Calculated properties

When CaCd2Cl6 (P-31m) is calculated with DFT (r2SCAN), the electronic dielectric constant is 3.13, the lowest zone-center optical phonon frequency is 47 cm-1 and the wavenumber of the highest vibrational mode at the Brillouin zone center with TO–LO splitting is 280 cm-1.

When MgCN2 (R-3m) is calculated with DFT (r2SCAN), the electronic dielectric constant is 3.22.

We ran HSE06, on the structure from r2SCAN+U on spinel CoCr<sub>2</sub>O<sub>4</sub> (Fd-3m) and found that its electronic dielectric constant is 4.71.

When tetragonal TlInSe<sub>2</sub> (I4/mcm) is calculated with DFT (r2SCAN), the electronic dielectric constant is 8.43.